First-principles data

ScMnPb (space group Pnma)
functional: DFT-HSE06
magnetic moment: 0.00 μ_B/atom

Sr3Ga2Se6 (space group I4/mmm)
functional: LAK
remark: doubtful: it includes the strain energy of another functional's geometry
heat of formation: -1.35 eV atom⁻¹

Ti4N2O5 (space group I4cm)
functional: DFT-HSE06
electron effective mass m*: 0.96 m0

Ta4B3P (space group R-3m)
functional: PET-MAD-S 1.6 (machine-learned potential)
bulk modulus B0: 219 GPa

LaZrSbO6 (space group P312)
functional: DFT-PBEsol
average volume per atom: 14.4 Å^3/atom

Fe7Cr6 (space group R-3m), on the lattice of Fe7Mo6
functional: DFT-PBEsol
remark: doubtful
calculated bandgap energy: 0.00 eV

Ta5Mn4Rh (space group P4/mmm)
functional: DFT-PBEsol
bulk modulus B0: 256 GPa

chalcopyrite silver aluminum diselenide
functional: DFT-PBEsol
remark: doubtful
total (electronic + ionic) dielectric constant: 9.5